Computed values

r²SCAN+rVV10 run on amorphous phase of GeO₂, reaction Ge-O + H2 → Ge-H + H-O of one molecule with one Ge-O bond, final state, one representative site with initial d(Ge–O) = 1.76 Å and ∠Ge–O–Ge = 126°, attacked Ge neighbors 4 O, leaving O neighbors 2 Ge (remark: a learned potential made the glass; reducing the cations instead may be far more favourable) finished: distance from the attacked Ge to the leaving O = 3.58 Å, distance from the attacked Ge to the molecule's attacking H = 1.50 Å, distance from the molecule's attacking H to the transferred H = 2.03 Å, distance from the leaving O to the transferred H = 0.97 Å